Computed values

La4Au3Ag (Pm) was studied in r2SCAN+rVV10+SOC, where its D(E) averaged from about 0.4 eV below to about 0.4 eV above E_F equals 0.820 states/eV per atom.
Within DFT (PBEsol), Sr3Ga2GeSi (C2) is found to have a D(E) averaged from about 0.4 eV below to about 0.4 eV above E_F of 0.330 states/eV per atom.
A neutral Pt vacancy (site 2 of 4) in Pt2Se3Te (P3m1) (36-atom cell) was studied in OFR2, where its D(E) averaged from about 0.4 eV below to about 0.4 eV above E_F equals 0.334 states/eV per atom.
Zn-site In (In_Zn) in Y2Ni3ZnGe4 (P-4m2) (1 in every 4 substituted) was studied in HISS, where its D(E) averaged from about 0.4 eV below to about 0.4 eV above E_F equals 0.269 states/eV per atom.